Calculated properties

r²SCAN predicts that tetragonal sodium indate in I-42d, tetragonal has a mean electron effective mass of 0.33 electron masses.
PBEsol predicts that EuNi2Ga in P63/mmc has a density of 8.095 g/cm³, a mean distance to the nearest neighbour of 2.497 Å, a lattice constant a of 4.097 Å, a lattice constant c of 9.572 Å and a mean distance from the Eu site to its 2 nearest neighbours of 2.791 Å.
MACE-MPA-0 (machine-learned potential) gives tetragonal MnCuNi2Al4 in P4/mmm, tetragonal an elastic constant C44 of 100.3 GPa, a Poisson's ratio (Hill average) of 0.299, a longitudinal speed of sound in a polycrystal of 5.935 km/s, a transverse speed of sound in a polycrystal of 3.178 km/s and an elastic Debye temperature of 454.5 K.
PBEsol predicts that trigonal Zn2EuSb2 in P-3m1, trigonal has a density of states within about 0.2 eV of the Fermi level of 0.898 states/eV per atom, a spin polarisation near the Fermi level of 90.79 % and a largest spin moment on one atom of 6.581 μB.
HSE06 gives triclinic MgY2Zn2Cd2 in P1, triclinic (remark: doubtful: it includes the strain energy of another functional's geometry) a formation energy of -0.32 eV per atom.
rVV10 gives NOCl in Pnma a volume of 17.8 Å³ per atom.
GLLB-SC gives C8H26Al2N4 in P-1 (at 6 GPa) a hole mass (harmonic mean over directions) of 3.177 m_e.
HSE06 gives Pt5CuAl4 in P4/mmm a density of states within about 0.2 eV of the Fermi level of 0.196 states/eV per atom.